{"compound": "manganese aluminum", "space_group": "Pm-3m", "method": "LDA", "net spin moment [μ_B/atom]": 0.9}
{"compound": "Co3Cu3Sn2", "space_group": "R3m", "method": "RPBE", "net spin moment [μ_B/atom]": 0.5}
{"compound": "iron cobalt boride Fe2Co21B6", "space_group": "Fm-3m", "method": "PBE", "net spin moment [μ_B/atom]": 1.0}
{"compound": "indium nickel gallium oxide In2Ni2Ga2O9", "space_group": "Pbam", "method": "PBE+U", "net spin moment [μ_B/atom]": 0.1}
{"compound": "MnAuNiIn intermetallic", "space_group": "F-43m", "system": "+1.12% shear deformation between [110] and [001]", "method": "vdW-DF", "net spin moment [μ_B/atom]": 1.0}
{"compound": "chromium arsenide Cr2As", "space_group": "P4/nmm", "method": "LDA", "remark": "doubtful", "net spin moment [μ_B/atom]": 0.2}
{"compound": "rhenium hexachloride", "space_group": "R-3", "system": "under 6 GPa pressure", "method": "rev-vdW-DF2", "net spin moment [μ_B/atom]": 0.1}
{"compound": "Fe3SSe2", "space_group": "P-6m2", "method": "PBE", "net spin moment [μ_B/atom]": 1.1}